Task: estimate the B2GP-PLYP-D3(BJ)//ωB97X-D3(BJ) result for gaseous WF5(NiPr2) (name: (diisopropylamido)pentafluorotungsten) (remark: not checked against measurements; the ion is at best metastable).
Answer: adiabatic ionisation energy 9.02 eV

Task: estimate the HSE06 ΔSCF on r²SCAN+rVV10 geometries result for a surface O atom (bonded to H and 2 Al, and to Al of the adsorbate; donating 2 H bonds to O; 0.1 Å below the adsorbate-free surface's top heavy atom; one of 2 alike) beside the adsorbed product of the step O-AlH2(NEtMe2)* + H2O → O-AlH(OH)(NEtMe2)* + H2 (earlier: AlH3(NEtMe2) binds at O-H and loses H as H2) on hydroxylated (0001) surface of α-Al$_{2}$O$_{3}$ with a bridging OH density of 15.3 nm⁻² (coverage = 0.73/nm2) (remark: its lab check passed, but had no case like this; the product may have lower forms).
Answer: BE(O 1s) relative to E$_{vac}$ of the surface prior to adsorption (single-line experimental calibration) 535.79 eV and E$_{B}$(O 1s) − E$_{B}$(substrate O 1s) 1.63 eV

Task: estimate the r²SCAN on r²SCAN+rVV10 geometries result for a Ti atom (in Cl3Ti; bonded to 3 Cl, and to 2 O of the surface) of the adsorbed product of the step TiCl4 → TiCl3* + Cl* on clean MgO(100) surface (coverage = 0.71/nm2) (remark: the product may have lower forms; less sure, as electrons probably drifted into a level that the hole pulls down).
Answer: Q$_{Bader}$ of Ti (final state, incl. core-hole charge) 1.78 e and increase in the adsorbate's Bader electron population with the core hole (an overestimate of the charge transfer) 0.57

Q: What does HSE06-D3(BJ)//r²SCAN+rVV10 with a ωB97M-V cluster correction give for the etch step (*Ge)2SiCl2 + Cl(g) → (*Ge)SiCl3 + *Ge• (Cl• breaking the Si-Ge back bond, from the Si side; once the site has reacted with 1 Cl2) on 2×1-reconstructed Si$_{0.5}$Ge$_{0.5}$(100) surface, one Cl per dimer atom (one Si at the site coordinated before the step to Cl at 2.03 and 2.09 Å and Ge at 2.37 and 2.43 Å, 1.22 nm² simulation cell) (remark: r2SCAN+rVV10 missed its lab check on barriers; a higher saddle may lie on the way; includes the strain of a crowded layer; one random arrangement of the alloy; semilocal DFT tends to lower or remove radicals' barriers; the path was followed in a higher electronic state; the saddle covers only a later part of the step; the saddle may be that of another motion)?
A: The activation energy E$_{a}$, referenced to the adsorbed state is -0.03 eV.

Q: What does HSE06 hybrid DFT give for an oxygen–oxygen defect pair (O$_{N}$–O$_{N}$) in 2H-AlN (charge -1, spin 1/2, about C1 symmetry, nucleus: Al with 1 O at 1.80 Å, 2 N at 1.90 to 1.91 Å and 1 Al at 2.54 Å, 2.9 Å from the atom with the most spin) (remark: this charge is never the stable one; the isotropic part lacks core polarization)?
A: The ²⁷Al principal hyperfine constant A$_{ii}$ (smallest in magnitude) is 174 MHz, the intermediate-magnitude principal value of the ²⁷Al hyperfine tensor is 178 MHz and the ²⁷Al principal hyperfine constant A$_{ii}$ (largest in magnitude) is 237 MHz.

Task: estimate the harmonic transition-state theory on rev-vdW-DF2 result for the surface reaction hfac(ads) + H$_{2}$O$_{2}$(ads) → Hhfac(ads) + OOH(ads) on Cu(111) (Hhfac: hexafluoroacetylacetone (enol), hfac: hexafluoroacetylacetonate) (remark: this method missed its lab check on barriers; a lower minimum lies just before the saddle).
Answer: common logarithm of the rate constant of the forward reaction in s⁻¹ per site, at 200 °C and unit coverages 11.3, common logarithm of the rate constant of the forward reaction in s⁻¹ per site, at 300 °C and unit coverages 11.2 and common logarithm of the rate constant of the forward reaction in s⁻¹ per site, at 400 °C and unit coverages 11.0

Q: What does r²SCAN with semicore states give for an O atom (bonded to 1 In, 1 Ga and 1 Zn at 1.83 to 2.04 Å) in amorphous oxide with a metal composition of In:Ga:Zn = 3:2:1 (pristine, quenched model 5) (remark: such values missed their lab check; a learned potential made the glass)?
A: The C_Q (e²qQ/h) of ¹⁷O is 5.46 MHz.

Q: What does HSE06 on r²SCAN geometries give for GaSb (space group F-43m) doped with S to 1.1×10²¹ cm⁻³ (6.25% substitution of Sb) (non-SOC calculation, ordered array of charge-neutral dopants, undoped r2SCAN+rVV10 cell parameters) (remark: not checked against measurements)?
A: The E$_{F}$ − E$_{C}$ (rigid-band approximation, undoped host at the same electron concentration) is 0.633 eV and the density of states at the Fermi energy for a rigid-band model of the pristine host with equal electron density is 6.3e+21 per eV per cm³.

Q: What does PBE0-D3(BJ)/SMD//B3LYP-D4 with no outer waters give for the aqueous conversion of [VO(C2H4NO2)(H2O)3]⁺ (distorted octahedral, doublet, ligand bound by 1 amine N and 1 carboxyl O) to [VO(C2H4NO2)(H2O)2]⁺ (square pyramidal, doublet, ligand bound by 1 amine N and 1 carboxyl O) (balanced by liquid water; ligand, in any protonation state: glycinate) (remark: not checked against measurements)?
A: The standard Gibbs energy change at 25 °C is 5.6 kJ mol⁻¹.

Q: What does DD-r²SCAN give for a phosphorus-vacancy complex (P$_{Ge}$–V$_{Ge}$) in diamond-cubic Ge (M$_{tot}$ = 0 μ_B at q = -1, M$_{tot}$ = 1 μ_B at q = -2) (remark: the spin is unsure; depends on the cell's size; such values missed their lab check)?
A: The vertical optical emission energy, conduction band to defect, charge -1 before capture is 0.30 eV, the vertical electron photoionization energy of the defect in charge state -2 is 0.37 eV, the classical (Franck-Condon) emission energy for radiative hole capture at charge -2 is 0.33 eV and the optical ionization energy (vertical) for hole detrapping from charge -1 is 0.41 eV.

Q: What does ωB97M-V//ωB97X-D3(BJ) give for the product complex of the gas-phase protolysis Rh(CH2CHCHCH2)Cp + CH3OH → Rh(CH2CHCHCH2)(CH3O) + CpH (spin-zero state) (remark: not checked against measurements)?
A: The enthalpy at 298 K with respect to the infinitely separated reactants is 96.0 kJ mol⁻¹.

Q: What does RPBE give for an Si-site Ru substitution at the coincidence interface joining tetragonal WSi$_{2}$(110) to Si-terminated 3C-SiC(111) (one solute atom per 0.71 nm², with SiC strained -1.7% and -2.5% to fit a 4:9 surface-cell match at 0.2° rotation) (remark: the same calculation in r2SCAN missed its lab check; an idealized interface, with no sites tried inside the SiC; includes a transfer of charge that parted faces wouldn't have)?
A: The effect of solute on work of separation, per solute atom, Rice-Wang (positive = cohesion-enhancing, negative = embrittling), SiC-side fracture surface carrying the solute is 0.97 eV.

Q: What does HSE06 hybrid DFT give for O-site N near the a-Al$_{2}$O$_{3}$/a-InGaZn$_{4}$O$_{7}$ interface (2.2 Å from interface 1 in a-InGaZn$_{4}$O$_{7}$, coordinated by 4 Zn) (remark: one site in one model; includes a wider rearrangement of the stack; this method missed its lab check)?
A: The charge transition level above the a-InGaZn$_{4}$O$_{7}$ VBM for +5 → +4, at the fixed geometry of the initial charge state is 2.58 eV, the energy gained by relaxing the defect in charge state +4 from the geometry of charge state +5 is 1.43 eV, the charge transition level above the a-InGaZn$_{4}$O$_{7}$ VBM for +4 → +5, at the fixed geometry of the initial charge state is -0.30 eV, the energy gained by relaxing the defect in charge state +5 from the geometry of charge state +4 is 1.46 eV and the ΔQ (+5/+4) is 4.5 amu^½ Å.

Task: estimate the HSE06 hybrid DFT result for a carbon–magnesium defect pair (C$_{O}$–Mg$_{Zr}$) in monoclinic ZrO$_{2}$ (charge +1, spin 1/2, on the O site with 3 Zr at a mean 2.09 Å, about C1 symmetry, nucleus: O with 4 Zr at 2.14 to 2.33 Å, 2.62 Å from the atom with the most spin) (remark: this charge is never the stable one).
Answer: isotropic hyperfine interaction with the oxygen-17 nucleus -9.05 MHz, A$_{dip}$(¹⁷O) (A∥ = A$_{iso}$ + 2A_dip) -1.95 MHz, e²qQ/h for ¹⁷O -0.96 MHz, η$_{EFG}$ 0.63, ∫(ρ↑ − ρ↓) dV over the atom's Voronoi cell 0.017 electrons and atomic s spin population ρ$_{s}$ (PAW sphere) 0.001 electrons

Q: What does r²SCAN with semicore states give for an O atom (bonded to 3 Ga at 1.86 to 1.89 Å) in a-InGaO (In:Ga = 1:5) (pristine, quenched model 7) (remark: such values missed their lab check; a learned potential made the glass)?
A: The C_Q (e²qQ/h) of ¹⁷O is 4.46 MHz.

Q: What does r2SCAN meta-GGA give for a regular Si-Si bond with added 2 H near the interface of SiO2 on relaxed Si0.5Ge0.5(001) (0.7 Å from interface 2 on the Si$_{0.5}$Ge$_{0.5}$ side) (remark: one site in one model; shallow levels aren't counted)?
A: The stable charge state across the Si$_{0.5}$Ge$_{0.5}$ band gap is 0.00 e.

Q: What does r2SCAN meta-GGA give for an In atom (bonded to 6 O; 2.66 Å from the defect) at interstitial H (charge -1; as a hydroxyl; nearest metals Ga at 2.5 Å, In at 2.7 Å, Ga at 3.1 Å, In at 3.2 Å and Ga at 3.2 Å) in a-InGaO (In:Ga = 1:2) (remark: such values missed their lab check, which had only other elements; a learned potential made the glass; the structure isn't a minimum in HSE06; metals trap two of the electrons, and in HSE06 such forms are almost never as stable as charge +1; includes a lasting rearrangement of the glass)?
A: The quadrupole coupling constant C_Q of ¹¹⁵In is -194 MHz and the quadrupolar asymmetry is 0.84.

Q: What does PBEsol on HSE06 geometries give for an aluminum–hydrogen defect pair (Al$_{Hf}$–H$_{i}$) in HfZrO$_{4}$ (Pc) (ferroelectric orthorhombic phase with alternating (001) planes of Hf and Zr, q = -1, S = 1/2, near-C1 symmetry) (remark: this charge is never the stable one)?
A: The summed spin population Σρ(Al) is 0.00 electrons, the summed spin population Σρ(H) is 0.00 electrons, the summed spin population Σρ(Hf) is 0.13 electrons, the summed spin population Σρ(O) is 0.30 electrons and the summed spin population Σρ(Zr) is 0.56 electrons.

Q: What does r²SCAN ΔSCF on HSE06 geometries give for an O atom (bonded to 1 C at 1.42 Å and 1 Si at 1.62 Å with an angle of 138°; 3.0 Å from the defect's centre; 0.6 Å into the amorphous SiO2 from the interface at the C face (000-1) of 4H-SiC) at interstitial H (charge +1; 0.2 Å into the amorphous SiO2 from the interface at the C face (000-1) of 4H-SiC) in a stack of nitrided SiO$_{2}$ on the (0001) and (000-1) faces of 4H-SiC (remark: atoms' shifts narrowly missed their lab check; one small model of the interface)?
A: The ΔE$_{B}$(O 1s) referenced to the average line position inside the a-SiO$_{2}$ layer without the defect is 0.16 eV.

Q: What does harmonic transition-state theory on r²SCAN+rVV10//rev-vdW-DF2 give for the reaction SiH2Cl2* → SiH2Cl* + Cl* on Si-terminated C54-TiSi2(111) precovered with 10.3 CH3 per nm² (1.36 nm² cell) (remark: the same calculation in rev-vdW-DF2 missed its lab check on clean surfaces' barriers; the surface itself rearranges; the layer rearranges into a higher form than its reference, and a lower one may exist; an adsorbed state may be short-lived; the layer has a lower arrangement that the search missed; the layer rearranges into a lower form than its reference; may include a further rebuilding of the surface; the barrier may be too low, as DFT didn't follow the whole path; may be too fast, as any rise to the separated fragments isn't counted)?
A: The log10 of the reverse rate coefficient in s⁻¹ per surface site at 300 °C, for unit coverages of the reacting species is 1.8.

Task: estimate the r²SCAN+rVV10 on r²SCAN geometries result for one impact of a neutral 50 eV Ar atom on bare (100) face of Si with tilted dimers in p(2×2) periodicity (normal incidence, impact line 1.79 Å from a top Si atom and 0.84 Å from another Si atom 1.4 Å below the top, slab at 0 K) (remark: not checked against measurements; not converged with the k-mesh; one trajectory, not a mean).
Answer: ΔE from the pre-impact slab and free projectile to the relaxed slab and everything that left it, at rest 11.56 eV

Task: estimate the r2SCAN meta-GGA result for interfacial diffusion of Si at the Cu(111)/β-Si$_{3}$N$_{4}$(0001) coincidence interface (9:1 supercell match, relative rotation 0°, with the strain (-0.3% and -0.3%) applied to Si$_{3}$N$_{4}$) (remark: this method missed its lab check; an idealized interface).
Answer: ΔE$_{sub}$ of Si relative to the most stable Si state there 0.00 eV, ΔE(Si_Cu–V_Cu) vs. the lowest-energy Si configuration there 0.42 eV and relative stability of the Si interstitial/interstitialcy (energy above the lowest-energy Si state there) 0.55 eV

Task: estimate the r2SCAN meta-GGA result for Ru on the Co site at the CSL interface between Si-terminated CoSi$_{2}$(111) and N-terminated TaN(0001) in the WC structure (most energetically favourable site, 1 impurity atom per 0.86 nm², cell matching 7:12, misorientation 10.9°, strain on TaN -2.2%/-2.2%) (remark: an idealized interface, with no sites tried inside the TaN; a lower structure may exist; the clean interface may be only metastable).
Answer: shortest Ru-N distance from the solute 2.21 Å, shortest Ru-Si distance from the solute 2.34 Å, Bader charge on the Ru solute atom -0.70 e and atomic volume of the Ru solute (Voronoi) 11.7 Å3

Task: estimate the DD-RSH-CAM result for Nb on B's site in cubic BAs (F-43m) (remark: a charge may not be stable).
Answer: lowest charge state that is stable -2 e

Q: What does HSE06 hybrid DFT give for an As-vacancy defect near the interface of pseudomorphically strained In$_{0.5}$Al$_{0.5}$As on In$_{0.5}$Ga$_{0.5}$As(001) (2.2 Å from interface 1 on the In$_{0.5}$Al$_{0.5}$As side, at a site with 2 Al and 2 In nearest neighbours) (remark: one site in one model)?
A: The spin-only total magnetic moment of the supercell, charge state -2 is 1 Bohr magnetons, the shortest interatomic distance across the vacant site, Al-In, for charge state q = -2 is 2.74 Å and the Hirshfeld spin moment of the Al atom carrying the most spin, charge state -2 is 0.20 Bohr magnetons.

Task: estimate the G₀W₀@r²SCAN + r²SCAN relaxation energies result for cerium at the gallium position in CuAu-ordered GaAlAs$_{2}$ (ordered alloy) (remark: less sure for a partly filled d or f shell; a doubtful quasiparticle; not converged with the cell's size; not checked against measurements).
Answer: donor level (1+/0) above E$_{v}$ 0.29 eV

Q: What does r²SCAN+rVV10 give for Pca2₁ HfO$_{2}$ with Sc on 6.25% and W on 3.12% of the cation sites (stress-free boundary conditions, one quasirandom Hf$_{29}$Sc$_{2}$WO$_{64}$ simulation cell, whole-cell polarization switching that swaps polar and spacer layers) (remark: this method missed its lab check; another path to the same state is lower; real films switch at far lower fields)?
A: The forward-switching intrinsic E$_{c}$, from the steepest gradient of the energy–polarization path is 14.5 MV/cm and the intrinsic coercive field from max. dE/dP along the path, backward switching is 14.9 MV/cm.

Task: estimate the DD-r²SCAN result for silicon on the carbon site in beta-SiC (M$_{tot}$ = 1 μ_B at q = +1, M$_{tot}$ = 0 μ_B at q = 0) (remark: the carrier changes its orbital on the way; from an extrapolated curve; such barriers missed their lab check, and real ones can be far lower).
Answer: E$_{b}$,p (classical, CC diagram, q = 0 before capture) 0.02 eV

Q: What does DFT (PBEsol) give for GaP (P63mc) (wurtzite structure, in tension along [0001], other stresses relaxed)?
A: The σ$_{true}$ at 15% tensile strain is 16.2 GPa, the σ$_{true}$ at 17.5% tensile strain is 15.9 GPa and the σ$_{true}$ at 20% tensile strain is 14.3 GPa.

Task: estimate the B3LYP-D4/C-PCM result for the aqueous cleavage of the Si-Si bond of SiF2-Si on an edge of a ten-atom cage cut from silicon and capped with H, as on a (100) face (a cluster model of silicon) by F⁻ with NH4⁺ (3 further explicit waters, etchant at 1 mol/L, its parts already together, associative path) (remark: this method missed its lab check).
Answer: free energy rise between the two structures that determine the ωB97M-V barrier (25 °C) 60.2 kJ mol⁻¹

Q: What does r2SCAN meta-GGA give for Ti on Ta's site in a stack of amorphous Ta$_{2}$O$_{5}$ between TiN(001) electrodes with 5.2 more O per nm² (mixed N/O site (1 N, 6 O), 2.6 Å from the electrode's outermost plane at interface 1, 8.6×10¹³ cm⁻²) (remark: one site in one model; only its sign was checked against measurements)?
A: The ΔSBH for electrons (positive = increase in effective work function) is 0.16 eV.

Task: estimate the PBEsol ΔSCF on r²SCAN+rVV10 geometries result for a Cl atom (bonded to Al) of intact adsorbed AlCl3 on bare W(110) (coverage 0.88 per nm²) (remark: not checked against measurements; at best metastable, as a reacted form is lower; a charge-transfer final state, so the main line may lie higher).
Answer: Cl 2p3/2 binding energy shift relative to Cl bonded to Al in gas-phase AlCl$_{3}$ (work function of the adsorbate-free surface added) -2.96 eV